[DFT (r2SCAN)] TiMoSi (F-43m): DOS near EF (about ±0.2 eV) = 0.838 states/eV per atom, mean Fermi speed = 2.268 10⁵ m/s
[r2SCAN+rVV10] nickel phosphorus trisulfide (NiPS3) (C2/m, monoclinic), biaxially strained by -0.5% in the (001) plane (remark: doubtful): me* = 1.75 m_e
[DFT (LDA)] SnSi3Ge4 (P-43m), +2% biaxial strain in the (001) plane: volume = 22.9 Å³ per atom
[DFT (r2SCAN)] ordered CdS0.5Se0.25Te0.25 (I-4m2, tetragonal): crystal density = 6.477 g/cm^3, mean nearest-neighbour distance = 2.731 angstrom, a-axis lattice constant = 5.711 angstrom, length of lattice vector c = 11.32 angstrom, average Cd-site bond length (6 nearest neighbors) = 2.850 angstrom
[TPSS] Mn-Co compound MnCo (P-6m2, hexagonal), uniaxially strained by +1.5% along [0001]: calculated bandgap energy = 0.00 eV
[DFT-PBE] tin titanium hafnium oxide SnTi2HfO6 (P4/mmm, tetragonal), external pressure of 6 GPa: volume = 11.2 Å³ per atom
[DFT-PBEsol] Pt6GeSi2 (P-62m, hexagonal): E_form = -0.56 eV per atom
[rev-vdW-DF2] ordered PtS0.5SeTe0.5 (P3m1, trigonal): volume = 21.9 Å³ per atom
[MEAM (force field)] Fe-Mn compound Fe3Mn (R-3m, rhombohedral): lowest ω_opt(Γ) (< 0 if imaginary) = 90.63 cm-1
[SCAN] ordered WReS2.5Se1.5 (P3m1, trigonal) (remark: doubtful: it includes the strain energy of another functional's geometry): E_form = -0.45 eV per atom
[PW91] cubic SZO, external pressure of 7.5 GPa: me* = 0.49 m_e
[DFT-PBEsol] Ni-Hg-Sn compound Ni2HgSn (P6mm, hexagonal): volume = 16.8 Å³ per atom
[DFT-PBEsol] scandium strontium vanadium oxide ScSr2VO6 (P4/mmm, tetragonal), external pressure of 4 GPa: DOS near EF (about ±0.2 eV) = 0.114 states/eV per atom
[DFT-PBE] ordered CuGa0.5Al0.5O2 (P-3m1, trigonal) (remark: without LO-TO splitting): highest Γ-point phonon frequency = 746 cm-1
[DFT (r2SCAN)] ordered Mg0.125Cd0.5Zn0.375O (Pm, monoclinic), uniaxially strained by -1.2% along [001]: largest Zn–ligand distance in the first coordination shell = 2.001 angstrom, ⟨ε⊥⟩ = 0.486 %
[DFT-PBEsol] Ba2TiSnO6 (P4/mmm) (remark: doubtful): me* = 0.66 m_e